Simulation summary

Q: What does MACE-MPA-0+D3(BJ) (machine-learned potential) give for a sheet of CrI3 [P3112] (2 layers)?
A: The cleavage energy Ecl is 0.28 J m-2.